Calculated properties

Within rSCAN, trigonal TaW2Mo2C5 (No. 156) (P3m1 order with 7% unlike pairs) is found to have an electronic density of states near the Fermi level (within about 0.4 eV) of 0.290 states/eV per atom.
Within DFT (PBEsol), orthorhombic W2MoSi6 (No. 21) (+2% biaxial strain in the (001) plane) is found to have a lowest optical-branch frequency at the BZ center (negative for an imaginary mode) of 151.4 cm^-1.